First-principles data

According to r2SCAN, O5 Rb4 Rh1 [I4, #79] (remark: the magnetic order is undecided) has a maximum local magnetic moment of 1.11 μB, a saturation magnetisation μ_0M_s of 0.00 T and an energy of the lowest non-ferromagnetic order relative to the ferromagnetic state of 0.0 meV per magnetic atom.
At the r2SCAN+U+rVV10 level, Cl8 Fe3 [P3₁21, #152] shows a calculated E_gap of 1.3 eV.
At the r2SCAN level, In3 Lu2 Rh14 [R3̄m, #166] shows an E_f of -0.2 eV atom⁻¹.
At the r2SCAN+rVV10 level, Ba4Zr3S10 [I4/mmm] shows a D_calc of 4.27 g/cm^3, a decomposition energy ΔEd (compound minus competing phases) of 13 meV per atom and an E_coh per atom of 5.57 eV atom⁻¹.